First-principles data

- Al2Ir3La (space group #191), (11-21) facet: r²SCAN r2SCAN molecular adsorption energy of CH4 -0.22 eV, r²SCAN co-adsorption energy of adjacent CH4 fragments 0.19 eV
- CCsNaO3 (space group #20): r²SCAN mass density 3.46 g/cm³, formation energy with respect to competing phases 50 meV per atom, cohesive energy per atom 4.81 eV atom⁻¹
- KLiO2Zn (space group #12): HSE06+D3 total magnetic moment per atom 0.0 μB per atom
- B2Ir2NiY (space group #65): r²SCAN mass density 12.19 g/cm³, formation energy with respect to competing phases 27 meV per atom, cohesive energy per atom 6.60 eV atom⁻¹, D(EF) 0.30 per eV per atom